Computed values

one additional F atom incorporated in an amorphous Ta4N matrix, in one cell, at the highest saddle of the easiest endless path, with nearby atoms Ta 2.11, Ta 2.15, Ta 2.25, Ta 2.34 Å away by r2SCAN (remark: a learned potential made the glass; no mode is imaginary here, as the unstable one also moves the host) => vibration frequency of the softest of the three fluorine modes in a static host 169 cm-1, F vibrational frequency (host atoms fixed, middle of three modes) 297 cm-1, wavenumber of the highest of three localised fluorine modes in a rigid host 439 cm-1
Si, Ge_Si-F_i, total spin moment of 1 μB in the 0 charge state and 0 μB in the -1 charge state, with a metastable structure in the 0 charge state by HISS (remark: one charge is never the lowest (negative U); the pair isn't bound at some charges) => mass-weighted structural difference ΔQ = (Σ m_i ΔR_i²)^½ between charge states 0 and -1 1.86 amu^½ Å, maximum displacement of any atom between the q = 0 and q = -1 geometries 0.16 Å
clean rutile GeO2(110), ordered monolayer of the sulfonic acid C12H26O3S (R-SO3H → RSO3* + H*, R = dodecyl, H* on a surface anion), 2.8 molecules/nm², 1 per cell by optB88-vdW on rev-vdW-DF2 geometries (remark: this kind of calculation missed its lab check; sensitive to the slab's thickness; such changes were mostly too negative) => work function shift relative to the uncoated surface, from the vacuum potential step in the absence of band bending -2.13 eV
antimony-doped Si3Ge (P-4m2) containing 1.9×10²⁰ cm⁻³ of substitutional Sb_Si (0.521% of that sublattice), ordered alloy host, neutral dopants in a periodic supercell, site with 2 Si and 2 Ge neighbors, lattice fixed at undoped r2SCAN values, C_2v site, without spin-orbit coupling by TASK on r2SCAN geometries (remark: not checked against measurements; another form is close in energy, and other methods may prefer it) => doping-induced valence band edge shift (aligned at the host cores) -0.010 eV, retained spectral weight at the valence band maximum (VBM) 99 %, Sb character at the top of the valence band 0.5 %, CBM shift upon doping, with host-core alignment -0.032 eV, band-unfolding weight of the CBM state 100 %, Sb contribution to the conduction band minimum 1.1 %
decomposition of SiI2* into SiI* and I* over the Mo/Si-terminated (110) facet of MoSi2 in its tetragonal phase by RPBE//rev-vdW-DF2 (remark: the saddle has no imaginary mode on a rigid slab) => activation energy (E_a) relative to the adsorbed reactant state 0.01 eV, apparent activation energy relative to the gas-phase reactant -2.08 eV
AlN(0001) slab with three F adatoms per four first-layer Al atoms, surface Al atom (bonded to F and 3 N; 1.7 Å below the adsorbate-free surface's top heavy atom; one of 3 alike) beside intact adsorbed ZnEt2, at a coverage of 1.00/nm² by HSE06 ΔSCF on r2SCAN+rVV10 geometries (remark: its lab check passed, but had no case like this; the slab has an unscreened polarization field; the slab's own field lowers the top's lines by roughly 0.55 eV against the substrate's; its calibration, in a metal, may not carry over; at best metastable, as a reacted form is lower; a bond of the surface opens) => Al 2p3/2 BE (vs. E_vac of the adsorbate-free surface, one-point calibration to experiment) 79.72 eV
antipolar orthorhombic (Pbca) ZrO2 with La on 12.5% of the cation sites and Mo on 6.25% of the cation sites, stress-free, one quasi-random Zr26La4Mo2O64 cell by LDA (remark: not checked against measurements) => shortest axis of the pseudocubic unit cell 5.067 Å, median of the three pseudocubic lattice parameters 5.099 Å, max(a_pc, b_pc, c_pc) 5.263 Å
clean rutile TiO2(110), ordered monolayer of C6H6O (R-OH → RO* + H*, R = phenyl, H* on a surface anion), 2.61 molecules/nm², 1 per cell by r2SCAN+rVV10 on rev-vdW-DF2 geometries (remark: this kind of calculation missed its lab check; sensitive to the slab's thickness; such changes were mostly too negative) => work function shift relative to the uncoated surface, from the vacuum potential step in the absence of band bending -1.07 eV
dissociation of adsorbed Al(CH3)2Cl into adsorbed Al(CH3)Cl and CH3 on the Al-terminated RuAl(100) surface precovered with 14.9 aluminum atoms per nm², lateral cell area: 1.07 nm² by optB88-vdW//rev-vdW-DF2 (remark: the same calculation in rev-vdW-DF2 missed its lab check on clean surfaces' barriers; the barrier may be too high, as the path starts above the reactants' lowest state; the layer is metastable; no saddle was found on the path) => peak energy of the proposed reaction pathway with respect to the adsorbed reactant 0.34 eV, peak energy of the proposed reaction pathway with respect to the gaseous reactant -0.92 eV, highest energy along the proposed pathway minus the clean-surface value, both relative to the gas phase 0.06 eV
TiTaN2 in I4_1/amd, one extra Mg atom, ordered alloy, substituting for one Ti, which it kicked out by r2SCAN => Bader charge on Mg 1.73 e, Mg magnetic moment 0 Bohr magnetons, relaxation volume ΔV_rel 22.3 Å³, closest Mg-N contact 2.13 Å
hexagonal La2O3 in P-3m1, Mn on La's site, charge +2, spin 1, about C3v symmetry, nucleus: Mn with 4 O at 1.68 to 1.73 Å, part of the defect and with the most spin by HSE06 (remark: transition-metal guests' couplings missed their lab check; the orbital term is left out, and may be large) => ⁵⁵Mn A-tensor principal component (smallest in magnitude) -3.63 MHz, manganese-55 hyperfine tensor eigenvalue with the second-largest absolute value -144 MHz, ⁵⁵Mn hyperfine matrix eigenvalue with the largest absolute value -144 MHz, contact hyperfine coupling of manganese-55 arising from core spin polarization -222 MHz
clean (10-10) surface of GaN, Mo atom (bonded to 6 C, and to Ga of the surface) of intact adsorbed Mo(CO)6, at a coverage of 1.01/nm² by PBEsol ΔSCF on r2SCAN+rVV10 geometries (remark: its lab check passed, but had no case like this; its calibration, in a metal, may not carry over; less sure for a transition metal in a compound) => Mo 3d5/2 BE (vs. E_vac of the adsorbate-free surface, one-point calibration to experiment) 233.84 eV
clean (110) surface of molybdenum, C atom (bonded to 3 H and F) of intact adsorbed CH3F, at a coverage of 0.89/nm² by r2SCAN+rVV10 => length of the C–H bond 1.09 Å, length of the C–F bond 1.42 Å, height along the surface normal, measured from the adsorbate-free slab's topmost heavy atom 3.4 Å
beta-Si3N4, B_Si-C_Si, μ_tot(q = -2) = 1 μB, μ_tot(q = -3) = 0 μB by r2SCAN (remark: the pair isn't bound at some charges; such energies were too low in their lab check) => Franck-Condon photoionization energy for electron release from charge -3 3.31 eV, vertical transition energy for radiative hole capture, initial charge state -3 1.68 eV
α-cristobalite SiO2(101) with 4.9 single silanols per nm², reaction O-H* + LaCp3 → O-La(C5H5)2* + CpH (first ligand exchange), 1.63 nm² cell by HSE06-D3(BJ)//r2SCAN+rVV10 (remark: not checked against measurements) => reactant adsorption energy (negative if bound) -1.67 eV, reaction energy from separated reactants to separated products -0.42 eV, net energy change from isolated reactants to isolated products at the most favorable site examined -1.07 eV, energy of reaction with all products still adsorbed, relative to the isolated reactants -1.37 eV, desorption energy of the gas-phase product 0.94 eV
tetragonal (P42/nmc) HfO2 with Ca on 6.25% of the cation sites and Ta on 12.5% of the cation sites, stress-free, one quasi-random Hf26Ta4Ca2O64 cell by HSE06 on r2SCAN+rVV10 geometries (remark: not checked against measurements; the tetragonal cell is distorted, and is tetragonal only on average) => highest occupied energy level vs. that of the polar Pca2_1 polymorph, aligned on the anions -0.28 eV, CBM relative to the polar Pca21 phase's CBM, anion-aligned 0.24 eV
rock salt Zn0.67Mg0.33O with Se on 2.08% of the anion sites, no applied stress, one SQS realization with cell contents Zn32Mg16O47Se by HSE06 on r2SCAN+rVV10 geometries (remark: not checked against measurements) => ΔE_v relative to wurtzite (anion alignment) 0.39 eV, ΔCBM vs. wurtzite, anion alignment 0.56 eV
amorphous In-Ga-Zn oxide (In:Ga:Zn = 1:1:2), O atom (bonded to 1 In, 1 Ga and 2 Zn; 2.50 Å from the defect) at an O vacancy holding two H (charge 0; as two H on metals; the missing O was bonded to 1 In, 1 Ga and 2 Zn; nearest metals In at 2.1 Å, Zn at 2.1 Å, Zn at 2.1 Å, Ga at 2.5 Å and Zn at 3.4 Å) by r2SCAN (remark: not checked against measurements; a learned potential made the glass; with the core hole its sign may differ) => initial-state O 1s binding energy relative to the average for oxygen in the defect-free film 0.87 eV, O 1s binding energy shift without final-state effects, relative to the same atom in the absence of the defect 0.14 eV
RuTi in Pm-3m, Pd diffusion by exchange with a vacancy, substitutional on the Ru site, paired with V_Ru by PBEsol on r2SCAN geometries (remark: not checked against measurements) => vacancy–solute binding energy, positive for attraction 0.13 eV
amorphous In-Ga oxide (In:Ga = 3:1), O atom (bonded to 3 In; to 4 In without the defect; 3.48 Å from the defect) at an O vacancy (charge +2; the missing O was bonded to 2 In and 1 Ga; nearest metals In at 2.3 Å, Ga at 2.3 Å, In at 2.4 Å, Ga at 3.2 Å and In at 3.4 Å) by LAK on r2SCAN geometries (remark: such values missed their lab check; a learned potential made the glass; includes a lasting rearrangement of the glass) => ¹⁷O quadrupole coupling constant (C_Q) 3.96 MHz
polar orthorhombic ZrO2 (space group Pca2_1) with compensating V_O on 1.56% of O sites and Al on 6.25% of cation sites, the dopants filling adjacent cation planes normal to the b axis in turn, free of stress, Zr30Al2O63 per cell, easiest unconstrained route found for 180° polarization switching in 32 formula units by HSE06 on r2SCAN+rVV10 geometries => calculated E_gap (at the transition state) 5.50 eV
non-crystalline In-Ga oxide of metal composition In:Ga = 2:1, O atom (bonded to 1 In and 2 Ga; to 2 In and 2 Ga without the defect; 2.84 Å from the defect) at interstitial H (charge -1; as a hydroxyl; nearest metals Ga at 2.4 Å, In at 2.6 Å, Ga at 2.8 Å, In at 3.0 Å and In at 3.1 Å) by r2SCAN (remark: not checked against measurements; a learned potential made the glass; metals trap two of the electrons, and in HSE06 such forms are almost never as stable as charge +1; without the cell's charged background, about 0.2 eV higher per unit of positive charge; with the core hole its sign may differ) => initial-state O 1s binding energy relative to the average for oxygen in the defect-free film -0.28 eV, O 1s binding energy shift without final-state effects, relative to the same atom in the absence of the defect -0.55 eV
OsSi in Pm-3m, free-standing (100) slab, 0.73 nm thick,, 5 atomic layers, Si-terminated on both sides, T = 300 K, transport along [010] by RPBE on rescaled r2SCAN geometries (remark: not checked against measurements; a lower magnetic state may have been missed; functionals differ widely on its moments) => ballistic Landauer conductance per width 9.03 G₀/nm, Sharvin conductance per unit area 0.942 ×10¹⁵ S/m², Sharvin conductance per unit area relative to the bulk value 2.07, bulk-normalized conductivity (CRTA, same τ as bulk) 0.700
non-crystalline In–Ga–Zn oxide with [In]:[Ga]:[Zn] = 1:3:2, O atom (bonded to 2 Ga and 1 Zn; 2.93 Å from the defect) at interstitial H (charge -1; as a hydroxyl; nearest metals Ga at 2.3 Å, Zn at 2.4 Å, Zn at 2.7 Å, In at 2.8 Å and Ga at 2.8 Å) by LAK on r2SCAN geometries (remark: such values missed their lab check; a learned potential made the glass; metals trap two of the electrons, and in HSE06 such forms are almost never as stable as charge +1; includes a lasting rearrangement of the glass) => ¹⁷O quadrupole coupling constant (C_Q) 4.62 MHz
α-Al2O3(0001) fluorinated with 15.3 bridging F per nm², recoil ejection of F from the surface, kick 50° from the outward normal at a random open azimuth to the outermost F, which has 2 F-Al bonds to the surface, 1.37 nm² cell at 0 K by HSE06 on r2SCAN geometries (remark: not checked against measurements) => unrelaxed removal energy of neutral F (all atoms fixed) 7.55 eV
non-crystalline In–Ga–Zn oxide with [In]:[Ga]:[Zn] = 10:1:1, O atom (of a hydroxyl; neighbours In at 2.14 Å (which has 5 O), In at 2.20 Å (6 O); H at 0.977 Å; 0.98 Å from the defect) at interstitial H (charge +1; as a hydroxyl; nearest metals In at 2.6 Å, Ga at 2.7 Å, In at 2.7 Å, In at 3.3 Å and In at 3.4 Å) by LAK with a full core hole on r2SCAN geometries (remark: such values missed their lab check; a learned potential made the glass; includes a lasting rearrangement of the glass) => O K-edge onset energy relative to that of the same atom in the defect-free cell 1.43 eV, O K-edge XANES centroid shift (same atom, with defect minus without) 0.74 eV
non-crystalline In-Zn oxide of metal composition In:Zn = 1:1, In atom (bonded to 5 O; 3.93 Å from the defect) at an O vacancy with one H 2.0 Å away (charge -1; as H on metal; the missing O was bonded to 1 In and 3 Zn; the metals nearest to the vacant site are In at 1.6 Å, Zn at 1.9 Å, Zn at 2.1 Å, Zn at 2.6 Å and Zn at 3.3 Å) by LAK on r2SCAN geometries (remark: such values missed their lab check, which had only other elements; a learned potential made the glass; it may ionize in a larger cell; metals trap two of the electrons, and in HSE06 such forms are almost never as stable as charge +1; the sign means little, as η is near 1) => nuclear quadrupole interaction constant C_Q(¹¹⁵In) -166 MHz
single Al adatom at a close-packed step on the Au(100) surface by transition-state theory on r2SCAN+rVV10 (remark: this method missed its lab check on barriers; the prefactor is assumed, and may be tenfold off) => step-edge exchange rate per path for adatom descent at 25 °C 1e+06 s⁻¹, step-edge exchange rate per path for adatom descent at 100 °C 2.4e+07 s⁻¹, step-edge exchange rate per path for adatom descent at 250 °C 9.1e+08 s⁻¹, step-edge exchange rate per path for adatom descent at 400 °C 6.9e+09 s⁻¹
YAl3N4 in Cm, Bi on Al's site, an ordered alloy, on the 2a site with 4 N neighbours at a mean 1.96 Å by r2SCAN => unpaired-spin count for q = +2 0.0, unpaired-spin count for q = +1 1, unpaired-spin count for q = 0 0.0, unpaired-spin count for q = -1 1, unpaired-spin count for q = -2 0.0, m_loc(Bi), q = +1, PAW-sphere projection 0.03 Bohr magnetons
ligand redistribution TiHI3(g) + BH3(g) → TiH2I2(g) + BH2I(g) by collision-limit rate theory on r2SCAN-D4//ωB97X-D3(BJ) (remark: not checked against measurements; no saddle was found, and the real rate may be far lower; the pair may be trapped as a complex) => log10 of an upper limit on the rate constant (cm³ molecule⁻¹ s⁻¹) at 100 °C in the high-pressure limit -25.3, log10 of an upper limit on the rate constant (cm³ molecule⁻¹ s⁻¹) at 200 °C in the high-pressure limit -21.6, log10 of an upper limit on the rate constant (cm³ molecule⁻¹ s⁻¹) at 300 °C in the high-pressure limit -19.1, log10 of an upper limit on the rate constant (cm³ molecule⁻¹ s⁻¹) at 400 °C in the high-pressure limit -17.3
AlAs in F-43m, substitutional As on the Al site at the Al-core 90° Shockley partial, Burgers vector 1/6⟨112⟩, line along ⟨110⟩, glide plane (111), core structure: glide set, with the double-period reconstruction, one defect per 16.1 Å of line by r2SCAN (remark: not checked against measurements) => charge transition level ε(+2/+1) in the bulk, relative to the VBM 0.39 eV, charge transition level ε(+1/0) in the bulk, relative to the VBM 0.87 eV
Al diffusion along the Σ5(210)[001] STGB in fcc Ir by RPBE (remark: the same calculation in r2SCAN missed its lab check) => migration barrier of the Al_Ir–V_Ir complex in the [001] direction 1.33 eV, migration barrier of the Al_Ir–V_Ir complex in the [1-20] direction 1.73 eV, energy barrier for Al interstitial or interstitialcy migration along [001] 1.40 eV, energy barrier for Al interstitial or interstitialcy migration along [1-20] 2.02 eV